the Lu-Au compound LuAu4 [C2/m, no. 12] was studied in PBEsol, where its mean Lu-site bond distance (CN = 12) equals 2.943 Å.